Simulation summary

- ruthenium tetroxide [#15]: rev-vdW-DF2 mean electron effective mass 2.44 electron masses
- Hf₂PtS₂Se₄ [#8], uniaxial [001] strain of +1%: r2SCAN+D3(BJ) mean electron effective mass 1.57 electron masses
- C2H2N4O12 [P21/c], +1.2% biaxial strain in the (010) plane: r²SCAN (remark: doubtful) mean electron effective mass 8.71 electron masses
- keatite (silica), shear strain of +1.2% between the [001] and [110] directions: SOGGA11 mean electron effective mass 0.57 electron masses [experiment: SiO2 (amorphous): electron mass = 0.5 m_e (film, tunnelling effective mass, thermally grown thin oxide, Fowler-Nordheim tunnelling)]
- Cs2PbHgCl6 [Fm-3m]: TASK mean electron effective mass 0.31 electron masses
- Mg4S2I3Br [Cm], on the lattice of Mg4Se2I3Br: HSE06+D3(BJ) (remark: doubtful) mean electron effective mass 0.42 electron masses
- C7H11NO4 [P21], at 1 GPa: HSE06+D3(BJ) (remark: doubtful) mean electron effective mass 3.26 electron masses
- CsKSn2As2 [P3m1]: rSCAN mean electron effective mass 0.14 electron masses
- CaGeAs₂O₈ [#12]: MN12-L mean electron effective mass 0.40 electron masses
- C2H6Mg [P21/c]: HSE06+D3(BJ) mean electron effective mass 0.47 electron masses
- LiZrRhGe [#216]: r²SCAN mean electron effective mass 4.24 electron masses
- C3IN [P21/m]: HSE06+D3 mean electron effective mass 0.82 electron masses